{"formula": "wurtzite AlN", "sg": "P63mc", "case": "Si on Al's site next to Zr on Al's site, charge +1, spin 1/2, about C1 symmetry, nucleus: Al with 4 N at 1.86 to 1.89 Å, 3.14 Å from the atom with the most spin", "xc": "DD-PBE0 on HSE06 geometries", "²⁷Al C_Q [MHz]": -2.09, "site spin magnetisation (Voronoi-cell integration) [electrons]": 0.011}
{"formula": "sapphire (Al2O3)", "case": "nickel incorporated on the aluminum sublattice, charge 0, spin 1/2, about C1 symmetry, nucleus: Al with 6 O at 1.84 to 1.98 Å, 3.49 Å from the atom with the most spin", "xc": "HSE06", "²⁷Al C_Q [MHz]": 2.38, "η": 0.67, "site spin magnetisation (Voronoi-cell integration) [electrons]": 0.002, "integrated p spin density inside the atomic PAW sphere [electrons]": 0.001, "d-orbital spin population in the atom's PAW sphere [electrons]": 0.001}